BiSb3Se2Te4 (Cm, monoclinic), sheet, 1L | PBE+D3(BJ) | avg. NN distance rNN: 2.975 angstrom | thickness d from the bottommost to the topmost atom: 7.149 angstrom | cell parameter a: 4.180 angstrom | b: 7.252 angstrom